crystal, system, theory, remark, forward activation barrier starting from the adsorbed reactant [eV], ΔE_TS (relative to the separated reactants) [eV], "reverse activation barrier, E_a,rev [eV]", highest overall barrier between any state and a later state on the energy profile [eV]
bare Re(0001), "etch step HF(g) → F (on 3 Re) + H (on 3 Re) (HF breaking its H-F bond), 1.05 nm² cell", r2SCAN+rVV10, not checked against measurements, 0.25, -0.08, 1.51, 0.25